DFT results

formula & case & functional & remark & result \\
\hline
hydroxylated w-ZnO(0001) with a bridging OH coverage of 5.6 nm⁻² & surface Zn atom (bonded to 3 O, and to O of the adsorbate; 1.2 Å below the adsorbate-free surface's top heavy atom; one of 2 alike) beside intact adsorbed HCOOH, surface coverage 0.92 nm⁻² & r²SCAN+rVV10 & the slab has an unscreened polarization field; at best metastable, as a reacted form is lower; a bond of the surface opens & min. Zn-O bond distance 1.98 Å; longest Zn–O bond length 2.01 Å; zinc–oxygen bond distance to the adsorbate 1.98 Å \\
amorphous InGaZnO4 with 6.9 OH per nm² & surface Zn atom (bonded to 4 O; 2.6 Å below the adsorbate-free surface's top heavy atom) beside the adsorbed product of the step O-H* + O-AlEt2* → (O)2AlEt* + C2H6 (earlier: AlEt3 monomer binds at O-H and loses Et as C2H6), coverage 0.86 per nm² & r²SCAN+rVV10 & one small patch, and a learned potential made the glass; the surface is metastable, as it has a lower form; the product may have lower forms & min. Zn-O bond distance 1.89 Å; longest Zn–O bond length 2.04 Å \\